DFT results

Within r2SCAN, a Ga atom (with a share of the trapped electrons; neighbours O at 1.84, 1.91 and 1.95 Å; nearest metal Ga at 2.52 Å; 1.59 Å from the defect) at an O vacancy (charge 0; the missing O was bonded to 2 Ga and 1 Zn; nearest metals Ga at 1.5 Å, Ga at 1.6 Å, Zn at 2.4 Å, Zn at 3.1 Å and Ga at 3.2 Å) in amorphous gallium zinc oxide with an atomic Ga:Zn ratio of 2:1 (remark: a learned potential made the glass) is found to have a change in atomic-sphere s occupancy Δns (same atom, with the defect minus without) of 0.07.
Within r2SCAN, a Zn atom (neighbours O at 1.97, 1.98 and 2.12 Å; H at 1.63 Å; nearest metal Zn at 2.93 Å; 1.63 Å from the defect) at interstitial H (charge -1; as H on metal; nearest metals Zn at 1.6 Å, Zn at 1.7 Å, Zn at 2.8 Å, Zn at 3.1 Å and Zn at 3.2 Å) in amorphous indium zinc oxide with an atomic In:Zn ratio of 1:3 (remark: not checked against measurements; a learned potential made the glass; usually not the lowest form at this charge; includes a lasting rearrangement of the glass; without the cell's charged background, about 0.2 eV higher per unit of positive charge; with the core hole its sign may differ) is found to have an initial-state Zn 1s binding energy relative to the average for zinc in the defect-free film of 0.54 eV and an initial-state contribution to the Zn 1s binding energy shift, referenced to the same atom with no defect present of 0.74 eV.
a Ge dangling bond (backed by three Si) with added Cl near the interface of SiO2 on relaxed Si0.75Ge0.25(001) (at a depth of 0.6 Å in the Si₀.₇₅Ge₀.₂₅ from interface 2) was studied in TASK (remark: one site in one model; one charge is only metastable; a lower structure may be missing; the same calculation in HSE06 missed its lab check), where its +2/0 trap level above the Si₀.₇₅Ge₀.₂₅ valence band edge equals -1.29 eV.
Within r2SCAN, Pb on Al's site in InAl3P4 (space group P-43m) (an ordered alloy) is found to have a number of singly occupied orbitals in the +1 charge state of 0.0, a number of singly occupied orbitals in the 0 charge state of 1 and a number of singly occupied orbitals in the -1 charge state of 0.0.
Within r2SCAN+rVV10, a bilayer of MoSSe (Se-Mo-S from the bottom) on MoSSe (S-Mo-Se from the bottom) in AbA AbA stacking (under a vertical pressure of 2 GPa, sites lettered from the bottom, anions in capitals) (remark: not checked against measurements) is found to have a total energy (enthalpy under pressure) referenced to AbA BcB stacking of 126.13 meV per unit cell and a vdW gap d_vdW (atomic plane to atomic plane) of 3.621 Å.
Within HSE06 on r2SCAN+rVV10 geometries, Ca-doped polar orthorhombic Hf₀.₅Zr₀.₅O₂ (Pca2₁) with Ca on 6.25% of cation sites and charge-compensating vacancies on 3.12% of O sites ((001) thin film, in-plane biaxial strain -2%, one Hf₁₅Zr₁₅Ca₂O₆₂ quasirandom supercell, homogeneous ferroelectric switching along the Pbcm path in which O²⁻ penetrates the cation planes) is found to have a computed band gap (at the transition state) of 4.76 eV.
Within LDA, tetragonal (P42/nmc) Hf₀.₅Zr₀.₅O₂:Er with Er at a cation-site fraction of 6.25% and compensating V_O at an O-site fraction of 1.56% (epitaxially strained to the (111) plane of the polar phase at -2% biaxial strain, in its own lowest-energy orientation, single Hf₁₅Zr₁₅Er₂O₆₃ SQS) (remark: the same calculation in r2SCAN+rVV10 missed its lab check; the tetragonal cell is distorted, and is tetragonal only on average) is found to have a ΔE relative to the polar Pca2_1 film of -14.6 meV per formula unit.
Within r2SCAN on HSE06 geometries, the C_Si-S_O associate in α-quartz silicon dioxide (charge -1, spin 1/2, about C1 symmetry, nucleus: Si with 4 O at 1.61 to 1.63 Å, 2.62 Å from the atom with the most spin) (remark: a lower, rearranged state exists; the isotropic part lacks core polarization) is found to have a ²⁹Si a_iso of -5.46 MHz and a ²⁹Si dipolar hyperfine coupling T (A∥ = a_iso + 2T) of -1.65 MHz.